DFT results

| Formula | Symmetry | Case | Functional | Remark | Substitution energy E_sub [eV] |
|---|---|---|---|---|---|
| ordered Cd0.6Hg0.4Se0.8Te0.2 | P1 | Cu_Hg center (next to 2 Se and 2 Te), 1 in 6 | HSE06 hybrid DFT | doubtful: it includes the strain energy of another functional's geometry | 0.7 |
| ordered Cd0.25Zn0.75Se0.5Te0.5 | P3m1 | Hg_Cd center, 1 in 4 | r2SCAN meta-GGA | - | 0.8 |
| lithium cuprate (Li2CuO2) | C2/m | Se_O center, 1 in 12 | r²SCAN+D4 | doubtful: it includes the strain energy of another functional's geometry | 3.9 |
| Ti5Si | Cmmm | Mo substituting for Ti (site 1 of 3), 1 in 30 | MACE-MPA-0 (machine-learned potential) | doubtful: it relaxed to a cell whose proportions differ from the given one's by over 8% | 0.2 |
| Al3Pt2 | P-3m1 | Ga_Pt center, 1 in 18 | OFR2 | doubtful: it includes the strain energy of another functional's geometry | 2.7 |
| Pd2Ir7La3 | C2/m | Pt_Ir center (6-fold site), 1 in 21 | DFT (PBEsol) | - | -0.7 |
| Sc5SbSe4 | C2/m | S_Se center (site 1 of 2), 1 in 12 | DFT (PBEsol) | - | -0.6 |
| TaN | I41md | P substituting for N, 1 in 18 | optPBE-vdW | doubtful: it includes the strain energy of another functional's geometry | 2.9 |
| Au3Sb2 | P21/c | Ga_Au center (6-fold site), 1 in 18 | HSE06 hybrid DFT | - | -0.4 |
| SrSnO3 | Imma | Rb substituting for Sr, 1 in 6 | DFT-LDA | - | 5.0 |
| SnHgAs2 | I-42d | In_Sn center, 1 in 8 | DFT (PBEsol) | - | 0.1 |
| TlAuS2 | P4/mbm | Si_Tl center, 1 in 8 | r2SCAN meta-GGA | - | 3.4 |
| mercury tungstate (HgWO4) | C2/c | Zn_Hg center, 1 in 4 | r²SCAN+D3(BJ) | - | -1.9 |
| YBa2B2O6Cl | P21/m | Sr_Y center, 1 in 4 | r2SCAN meta-GGA | - | 4.6 |
| MgCu2SnSe4 | I-4 | Pb substituting for Sn, 1 in 4 | DFT (PBEsol) | - | 0.6 |
| CsAlTe2 | C2/c | Se substituting for Te, 1 in 24 | DFT-LDA | doubtful: it includes the strain energy of another functional's geometry | -0.6 |
| Zn2Pt3Ti2 | R-3m | Al_Zn center, 1 in 8 | rev-vdW-DF2 | doubtful: it includes the strain energy of another functional's geometry | -0.5 |
| Hf4PtPd | P4/mmm | Al substituting for Pt, 1 in 4 | DFT (PBEsol) | - | 1.8 |
| stannite copper cadmium germanium selenide | - | Ga_Ge center, 1 in 4 | DFT (PBEsol) | - | -0.7 |
| AgRuY2C | P4/mmm | Cd_Ag center, 1 in 6 | r²SCAN+SOC | doubtful: it includes the strain energy of another functional's geometry | -0.2 |
| Ti2Mo6CN3 | C2 | P substituting for N (next to 6 Mo), 1 in 9 | DFT-LDA | doubtful: it includes the strain energy of another functional's geometry | 3.5 |
| PdTiSi | Pnma | As_Si center, 1 in 16 | optB86b-vdW | doubtful: it includes the strain energy of another functional's geometry | 0.2 |
| Ga2AgPtSr | Cmme | Au_Ag center, 1 in 6 | DFT (PBEsol) | - | -0.7 |
| Cr3Ge | Pm-3n | Ni substituting for Ge, 1 in 8 | DFT-LDA | doubtful: it includes the strain energy of another functional's geometry | 0.8 |
| In2Ga6AsSb7 | P1 | Mg substituting for In (site 2 of 2), 1 in 6 | PET-MAD-S 1.6 (machine-learned potential) | - | -0.1 |
| nickel tungstate (NiWO4) | P2/c | P_Ni center, 1 in 4 | DFT (PBEsol) | not the ground state | 0.0 |
| Sn3Ba2S8 | C2/m | Se_S center (site 2 of 3), 1 in 16 | r2SCAN meta-GGA | - | 0.2 |
| 2H-CuYO2 | - | Cd_Cu center, 1 in 8 | vdW-DF-cx | doubtful: it includes the strain energy of another functional's geometry | 1.1 |
| GaPbBO4 | Pnma | Ge_Ga center, 1 in 4 | MACE-MPA-0 (machine-learned potential) | - | 1.0 |
| Cd7Se3Te4 | R3m | Br_Te center (site 1 of 4), 1 in 12 | r²SCAN+D4 | - | 0.2 |
| silica (SiO2) | P21/c | Ge_Si center (site 3 of 4), 1 in 16 | MACE-MPA-0 (machine-learned potential) | - | 3.7 |
| Zn3PrP3 | P63/mmc | Ga_Zn center (3-fold site), 1 in 18 | SevenNet-0 (machine-learned potential) | - | -0.2 |